Calculated properties

Formula & Symmetry & Functional & Result \\
\hline
hexagonal AsHf$_{3}$P$_{2}$ & P6$_{3}$/mmc & DFT (r2SCAN) & unscreened intraband plasma energy 4.23 eV; minimum unscreened plasma energy over polarizations 4.06 eV; position of the lowest plasmon resonance 19.68 eV; negative of the ratio of the real to the imaginary part of the permittivity at 633 nm 0.53; opaque-surface solar absorptance α$_{sol}$ 40 %; T$_{vis}$ of a 10 nm film 37 % \\
Hf2MoCu & Fm-3m & DFT (r2SCAN) & unscreened intraband plasma energy 4.66 eV; position of the lowest plasmon resonance 13.65 eV; negative of the ratio of the real to the imaginary part of the permittivity at 633 nm 0.28; opaque-surface solar absorptance α$_{sol}$ 38 %; T$_{vis}$ of a 10 nm film 22 %; interband ε$_{2}$ averaged over 800–2500 nm 49 \\
cubic IrPtV$_{6}$ & Pm-3 & DFT (r2SCAN) & unscreened intraband plasma energy 3.53 eV; position of the lowest plasmon resonance 11.38 eV; negative of the ratio of the real to the imaginary part of the permittivity at 633 nm 0.20; opaque-surface solar absorptance α$_{sol}$ 33 %; T$_{vis}$ of a 10 nm film 12 %; interband ε$_{2}$ averaged over 800–2500 nm 63 \\
rhombohedral Ca$_{2}$Pt$_{7}$ & R-3m & DFT (r2SCAN) & unscreened intraband plasma energy 3.76 eV; minimum unscreened plasma energy over polarizations 2.97 eV; negative of the ratio of the real to the imaginary part of the permittivity at 633 nm 0.55; opaque-surface solar absorptance α$_{sol}$ 33 %; T$_{vis}$ of a 10 nm film 23 %; hyperbolic bandwidth 0.00 eV \\
tetragonal Bi$_{4}$SY$_{5}$ & I4/m & r²SCAN+rVV10 & unscreened intraband plasma energy 3.02 eV; position of the lowest plasmon resonance 15.21 eV; opaque-surface solar absorptance α$_{sol}$ 62 %; T$_{vis}$ of a 10 nm film 34 %; hyperbolic bandwidth 0.00 eV; interband ε$_{2}$ averaged over 800–2500 nm 5.1 \\
Ru2HfGa & P4/mmm & DFT (r2SCAN) & unscreened intraband plasma energy 5.09 eV; minimum unscreened plasma energy over polarizations 4.57 eV; position of the lowest plasmon resonance 16.77 eV; opaque-surface solar absorptance α$_{sol}$ 50 %; T$_{vis}$ of a 10 nm film 28 %; hyperbolic bandwidth 0.00 eV \\
tetragonal AgBi$_{3}$In$_{12}$ & P4/mmm & DFT (r2SCAN) & unscreened intraband plasma energy 6.22 eV; minimum unscreened plasma energy over polarizations 4.15 eV; position of the lowest plasmon resonance 11.27 eV; negative of the ratio of the real to the imaginary part of the permittivity at 633 nm 1.4; opaque-surface solar absorptance α$_{sol}$ 17 %; T$_{vis}$ of a 10 nm film 15 % \\
Ru5CuAl6 & Immm & DFT (r2SCAN) & unscreened intraband plasma energy 4.16 eV; minimum unscreened plasma energy over polarizations 3.20 eV; position of the lowest plasmon resonance 23.50 eV; opaque-surface solar absorptance α$_{sol}$ 44 %; T$_{vis}$ of a 10 nm film 33 %; hyperbolic bandwidth 0.00 eV \\
hexagonal BCaPd$_{2}$ & P6$_{2}$22 & DFT (r2SCAN) & unscreened intraband plasma energy 3.34 eV; minimum unscreened plasma energy over polarizations 2.96 eV; position of the lowest plasmon resonance 10.92 eV; negative of the ratio of the real to the imaginary part of the permittivity at 633 nm 0.45; opaque-surface solar absorptance α$_{sol}$ 42 %; T$_{vis}$ of a 10 nm film 38 % \\
tetragonal AgCa$_{2}$Cu$_{3}$Ge$_{4}$ & P-4m2 & DFT (r2SCAN) & unscreened intraband plasma energy 5.75 eV; minimum unscreened plasma energy over polarizations 5.33 eV; position of the lowest plasmon resonance 13.97 eV; negative of the ratio of the real to the imaginary part of the permittivity at 633 nm 1.3; opaque-surface solar absorptance α$_{sol}$ 33 %; T$_{vis}$ of a 10 nm film 49 % \\
A15 Nb$_{3}$Pt & - & DFT (r2SCAN) & unscreened intraband plasma energy 2.81 eV; position of the lowest plasmon resonance 13.95 eV; negative of the ratio of the real to the imaginary part of the permittivity at 633 nm 0.13; opaque-surface solar absorptance α$_{sol}$ 32 %; T$_{vis}$ of a 10 nm film 10 %; interband ε$_{2}$ averaged over 800–2500 nm 69 \\
Rh3InGa2 & P4/mmm & DFT (r2SCAN) & unscreened intraband plasma energy 5.17 eV; minimum unscreened plasma energy over polarizations 4.94 eV; position of the lowest plasmon resonance 18.43 eV; opaque-surface solar absorptance α$_{sol}$ 46 %; T$_{vis}$ of a 10 nm film 28 %; hyperbolic bandwidth 0.00 eV \\